| formula | symmetry | theory | result |
|---|---|---|---|
| SrYCuTe3 | Cmcm | the study of doping limits (r2SCAN+rVV10, against HSE06's band edges) | E_C − E_F at the n-type doping limit 0.444 eV; p-type doping limit above the VBM -0.23 eV |
| brannerite-type zinc metavanadate | - | the study of doping limits (r2SCAN, against HSE06's band edges) | E_C − E_F at the n-type doping limit 0.70 eV; p-type doping limit above the VBM 1.76 eV |
| CdGa4As4S | R3m | the study of doping limits (r2SCAN+rVV10, against HSE06's band edges) | E_C − E_F at the n-type doping limit -0.08 eV; p-type doping limit above the VBM -0.23 eV |
| Ag2 Cd1 Ge1 S4 | Pna2_1 | the study of doping limits (r2SCAN, against HSE06's band edges) | E_C − E_F at the n-type doping limit 0.39 eV; p-type doping limit above the VBM 0.40 eV |
| As3 Ge3 K1 | Pnma | the study of doping limits (r2SCAN, against HSE06's band edges) | E_C − E_F at the n-type doping limit 0.50 eV; p-type doping limit above the VBM 0.47 eV |
| Ag1 In1 S1 Se1 | I2_12_12_1 | the study of doping limits (r2SCAN+rVV10, against HSE06's band edges) | E_C − E_F at the n-type doping limit -0.11 eV; p-type doping limit above the VBM 0.12 eV; larger of the doping-limit offsets E_C − E_lim(n) and E_lim(p) − E_V 0.12 eV |
| chalcopyrite BeSnP2 | - | the study of doping limits (r2SCAN, against HSE06's band edges) | E_C − E_F at the n-type doping limit -0.05 eV; p-type doping limit above the VBM -0.10 eV; lower of the n-type and p-type doping limits -0.10 eV |
| Ba3 N2 O1 Zn1 | P4/mmm | the study of doping limits (r2SCAN+rVV10, against HSE06's band edges) | E_C − E_F at the n-type doping limit 0.09 eV; p-type doping limit above the VBM 0.83 eV; lower of the n-type and p-type doping limits 0.09 eV |
| Heusler Ru2TiSn | - | the study of doping limits (r2SCAN, against HSE06's band edges) | E_C − E_F at the n-type doping limit 0.20 eV; p-type doping limit above the VBM -1.80 eV |
| aluminium tantalate | C2/m | the study of doping limits (r2SCAN, against HSE06's band edges) | E_C − E_F at the n-type doping limit 0.14 eV; p-type doping limit above the VBM 1.85 eV |
| Li2SrI4 | C2/m | the study of doping limits (r2SCAN+rVV10, against HSE06's band edges) | E_C − E_F at the n-type doping limit 0.62 eV; p-type doping limit above the VBM 0.56 eV |
| rubidium beryllium phosphate | Pna2_1 | the study of doping limits (r2SCAN, against HSE06's band edges) | E_C − E_F at the n-type doping limit 1.44 eV |
| Na2 Se3 Sn2 | I2_13 | the study of doping limits (r2SCAN+rVV10, against HSE06's band edges) | E_C − E_F at the n-type doping limit 0.552 eV |
| In2 Mg1 N2 | R-3m | the study of doping limits (r2SCAN, against HSE06's band edges) | E_C − E_F at the n-type doping limit -0.56 eV; p-type doping limit above the VBM 0.37 eV; lower of the n-type and p-type doping limits -0.56 eV |
| Al1 Cu2 Ga1 Se4 | I-4 | the study of doping limits (r2SCAN, against HSE06's band edges) | E_C − E_F at the n-type doping limit 0.75 eV; p-type doping limit above the VBM -0.28 eV; lower of the n-type and p-type doping limits -0.28 eV |
| Mg1 Se1 Te1 Zn1 | R3m | the study of doping limits (r2SCAN+rVV10, against HSE06's band edges) | E_C − E_F at the n-type doping limit 0.28 eV; p-type doping limit above the VBM -0.37 eV; lower of the n-type and p-type doping limits -0.37 eV |